Calculated properties

| Formula | Symmetry | System | Functional | Calculated band gap [eV] |
|---|---|---|---|---|
| (100) WVTi surface | P4/nmm | 9.3 Å slab | r2SCAN | 0.00 |